{"formula": "PbZrO2Se", "sg": "P4/mmm", "xc": "PBEsol", "mh* (harmonic average over directions) [m0]": 0.169}
{"formula": "GeSn3O8", "sg": "Immm", "xc": "PBEsol", "mh* (harmonic average over directions) [m0]": 1.370}
{"formula": "AsTaO4", "sg": "Cmmm", "case": "at 4.5 GPa", "xc": "PBEsol", "mh* (harmonic average over directions) [m0]": 1.647}
{"formula": "Sn2ZrTiO6", "sg": "Pmm2", "case": "+3% uniaxial strain along [001], other dimensions held", "xc": "PBE", "remark": "doubtful", "mh* (harmonic average over directions) [m0]": 0.600}
{"formula": "K2TaSbO6", "sg": "P4/mmm", "case": "+1% uniaxial strain along [110]", "xc": "r2SCAN", "remark": "doubtful", "mh* (harmonic average over directions) [m0]": 1.225}
{"formula": "ScF3", "sg": "Pnma", "case": "on the lattice of YF3", "xc": "PBE", "remark": "doubtful", "mh* (harmonic average over directions) [m0]": 4.127}
{"formula": "Zn4Te2SSe", "sg": "Amm2", "case": "at 4 GPa", "xc": "PBE+D4+SOC", "mh* (harmonic average over directions) [m0]": 0.203}
{"formula": "tetragonal LaOBiS2", "case": "+0.75% uniaxial strain along [110]", "xc": "r2SCAN+rVV10", "mh* (harmonic average over directions) [m0]": 0.253, "strain energy Es [meV per atom]": 0.589, "σ_uniaxial (tensile > 0) [GPa]": 1.103}
{"formula": "Cs2AgGaCl6", "sg": "P-3m1", "case": "+2.4% uniaxial strain along [0001], other dimensions held", "xc": "PBE+D3(BJ)", "remark": "doubtful", "mh* (harmonic average over directions) [m0]": 4.127}
{"formula": "HfTi3O8", "sg": "Cm", "case": "-1.5% biaxial strain in the (100) plane", "xc": "LAK", "remark": "doubtful", "mh* (harmonic average over directions) [m0]": 3.863}
{"formula": "Na6NI3", "sg": "Fm-3m", "xc": "optB88-vdW", "mh* (harmonic average over directions) [m0]": 3.770}
{"formula": "GaAlBN3", "sg": "P3m1", "xc": "PBEsol", "mh* (harmonic average over directions) [m0]": 0.646}
{"formula": "ScPb2TaO6", "sg": "Pmm2", "xc": "PBEsol", "remark": "doubtful", "mh* (harmonic average over directions) [m0]": 0.527}
{"formula": "InGa2Al2Sb5", "sg": "Cm", "xc": "RPBE", "mh* (harmonic average over directions) [m0]": 0.065}
{"formula": "BaCaOSe", "sg": "P4/mmm", "case": "at 4.5 GPa", "xc": "GLLB-SC", "remark": "doubtful", "mh* (harmonic average over directions) [m0]": 1.160}
{"formula": "Ge2SiN4", "sg": "Cc", "case": "+3.38% shear strain between [010] and [001]", "xc": "r2SCAN", "remark": "doubtful", "mh* (harmonic average over directions) [m0]": 1.374}
{"formula": "GaAs", "xc": "LDA", "mh* (harmonic average over directions) [m0]": 0.064, "experimental value": "hole mass = 0.5 m_e (298 K)"}
{"formula": "KBr", "sg": "Fm-3m", "case": "on the lattice of KCl", "xc": "PBE+SOC", "mh* (harmonic average over directions) [m0]": 1.052}
{"formula": "Pb2ZrTiO6", "sg": "Pmm2", "case": "-1.5% uniaxial strain along [100]", "xc": "PBEsol", "remark": "doubtful", "mh* (harmonic average over directions) [m0]": 0.513}
{"formula": "monoclinic LaBO3", "case": "+2% uniaxial strain along [001]", "xc": "PBEsol", "mh* (harmonic average over directions) [m0]": 1.412}
{"formula": "YSc2InN4", "sg": "P2/m", "case": "+1.2% biaxial strain in the (001) plane", "xc": "r2SCAN", "mh* (harmonic average over directions) [m0]": 0.423, "strain energy Es [meV per atom]": 4.535, "average in-plane stress (σxx + σyy)/2 (tensile > 0) [GPa]": 5.021}
{"formula": "Al4P3As", "sg": "R3m", "case": "+1.5% shear strain between [0001] and [11-20]", "xc": "PBE", "mh* (harmonic average over directions) [m0]": 0.339, "strain energy Es [meV per atom]": 0.600, "tangential stress [GPa]": 0.598}
{"formula": "AlBP2", "sg": "Pmm2", "xc": "optB86b-vdW", "mh* (harmonic average over directions) [m0]": 0.522}
{"formula": "21R-SiC", "sg": "R3m", "case": "+1.5% uniaxial strain along [0001], other dimensions held", "xc": "PBEsol", "mh* (harmonic average over directions) [m0]": 0.697, "strain energy Es [meV per atom]": 3.838, "σ_uniaxial (tensile > 0) [GPa]": 7.917, "experimental value": "unstrained SiC (4H, P63mc): hole mass = 1 m_e (density-of-states)"}